Computed values

With DFT (r2SCAN), we obtain for the iron indium telluride FeIn2Te4 (space group Cm) (remark: the magnetic order is undecided) a net spin moment of 0.19 Bohr magnetons per atom.
Calculations on LuMnSiO5 (space group C2/c) with DFT (r2SCAN) yield a net spin moment of 0.00 Bohr magnetons per atom.
Calculations on the protactinium chromium silicide Pa2CrSi2 (space group Cmcm) with DFT (r2SCAN) yield a net spin moment of 0.00 Bohr magnetons per atom.
Calculations on FeP3N6 (space group P-62c) with r2SCAN+rVV10 yield a net spin moment of 0.38 Bohr magnetons per atom.
Calculations on Y2PtBiSb (space group P-6m2) with r2SCAN+D4 yield a net spin moment of 0.00 Bohr magnetons per atom.
With DFT (r2SCAN), we obtain for the barium magnesium indium nitride BaMg2In2N4 (space group C2/m) a net spin moment of 0.00 Bohr magnetons per atom.
Calculations on InAl(BO3)2 (space group R32) with DFT (r2SCAN) yield a net spin moment of 0.00 Bohr magnetons per atom.
Calculations on ZnAlPO (space group Pca21) with r2SCAN+rVV10 yield a net spin moment of 0.00 Bohr magnetons per atom.